First-principles data

Formula  Case  Functional  Remark  C_Q(⁷¹Ga) [MHz]  Quadrupolar asymmetry parameter η_Q
amorphous Ga-Zn-O with Ga:Zn = 5:1  Ga atom (bonded to 4 O at 1.82 to 1.86 Å), sample 4, generated by quenching, no defect introduced  r²SCAN  such values missed their lab check; a learned potential made the glass  -13.0  0.84
amorphous Ga-Zn oxide (Ga:Zn = 2:1)  Ga atom (bonded to 4 O; 3.95 Å from the defect) at interstitial H (charge -1; as a hydroxyl; nearest metals Ga at 2.5 Å, Ga at 2.7 Å, Ga at 3.1 Å, Ga at 3.3 Å and Ga at 3.3 Å)  r²SCAN  such values missed their lab check; a learned potential made the glass; metals trap two of the electrons; includes a lasting rearrangement of the glass; the sign means little, as η is near 1  -15.8  0.91
amorphous In-Ga-O with In:Ga = 1:5  Ga atom (bonded to 4 O; 3.86 Å from the defect) at an O vacancy holding one H (charge +1; as H on metal; the missing O was bonded to 3 Ga; nearest metals Ga at 1.5 Å, Ga at 1.9 Å, Ga at 3.4 Å, Ga at 3.6 Å and Ga at 3.6 Å)  r²SCAN  such values missed their lab check; a learned potential made the glass; includes a lasting rearrangement of the glass  22.7  0.60
am-Ga₂O₃  Ga atom (neighbours O at 1.82, 1.85 and 1.87 Å; H at 1.54 Å; nearest metal Ga at 3.08 Å; 1.54 Å from the defect) at an O vacancy holding one H (charge +1; as H on metal; the missing O was bonded to 3 Ga; nearest metals Ga at 1.8 Å, Ga at 2.1 Å, Ga at 2.4 Å, Ga at 3.2 Å and Ga at 3.5 Å)  HSE06 on r2SCAN geometries  such values missed their lab check; a learned potential made the glass  -23.4  0.26